DFT results

Formula  Space group  Functional  Phonon-limited resistivity at 300 K [μΩ cm]  observed
Hf3ZrN  Cm  PBEsol  104.4  -
Hf2GaSi  P21/m  r²SCAN  19.7  -
Hf5TaC6  C2/m  PBEsol  13.4  -
Zr6C5  C2/m  r²SCAN  20.5  -
HfNb3C4  C2/m  PBEsol  21.9  -
Y6IrS5  C2/m  r²SCAN  117.2  -
Ti4GeSi7  I212121  r²SCAN  14.0  -
Ag3Al  R3  r²SCAN  15.9  Ag3Al (P4332): resistivity = 36.4 μΩ cm (298 K)